{"compound": "AgLuSSe", "space_group": "R-3m", "system": "ε_biax = -3% in the (11-20) plane", "method": "DFT-HSE06", "theoretical VBM–CBM gap [eV]": 2.27}
{"compound": "Pd3Mg2Sb", "space_group": "P-3m1", "system": "+2.4% equibiaxial strain in (0001), other strain components zero", "method": "HSEsol", "theoretical VBM–CBM gap [eV]": 0.00}
{"compound": "RuTi2Ta", "space_group": "P4/mmm", "system": "cell parameters taken from ZrTi2Ru", "method": "HISS", "theoretical VBM–CBM gap [eV]": 0.00}
{"compound": "RhMgRbH6", "space_group": "F-43m", "method": "r²SCAN+SOC", "theoretical VBM–CBM gap [eV]": 3.29}
{"compound": "ScPbO2F", "space_group": "P21/m", "method": "DFT-r2SCAN", "theoretical VBM–CBM gap [eV]": 3.29}
{"compound": "Nb2RhNiCu2Al2", "space_group": "P-4m2", "method": "DFT-HSE06", "theoretical VBM–CBM gap [eV]": 0.00}
{"compound": "alpha-NaN3", "method": "DD-PBE0", "theoretical VBM–CBM gap [eV]": 7.41}
{"compound": "AlGaNbTi", "space_group": "Pmmm", "system": "+2% equibiaxial strain in (100), other strain components zero", "method": "DFT-PBEsol", "theoretical VBM–CBM gap [eV]": 0.00}
{"compound": "W2VTi", "space_group": "F-43m", "method": "HSEsol", "theoretical VBM–CBM gap [eV]": 0.00}
{"compound": "ZnRh2Pt", "space_group": "Cmmm", "method": "PBEsol+DMFT", "theoretical VBM–CBM gap [eV]": 0.00}
{"compound": "Fe4PdPt3", "space_group": "C222", "method": "DFT-r2SCAN", "theoretical VBM–CBM gap [eV]": 0.00}
{"compound": "Al2In3As5", "space_group": "R3m", "system": "uniaxial [0001] strain of +3%", "method": "r²SCAN50", "theoretical VBM–CBM gap [eV]": 3.09}